| Crystal | Space group | Method | Re(ε) at 633 nm | Imaginary part of the dielectric function at 633 nm |
|---|---|---|---|---|
| Pd₃Si | C2/m | r2SCAN | -5.5 | 26 |
| SrNi₂Si | P6₃/mmc | r2SCAN | -0.47 | 10 |
| Cu₆Ga | R3̄ | r2SCAN | -14 | 6.3 |
| Tm₂Os₃Ga₁₀ | P4/mbm | r2SCAN | 14 | 16 |
| maucherite Ni₁₁As₈ | - | r2SCAN | -4.6 | 19 |
| TaNi₂Te₂Se | P2₁/m | r2SCAN+rVV10 | 9.8 | 13 |
| ordered Sn₀.₅Ge₀.₅S | Pmm2 | r2SCAN | 19 | 17 |
| Hf2WNi | P4/mmm | r2SCAN | -3.0 | 21 |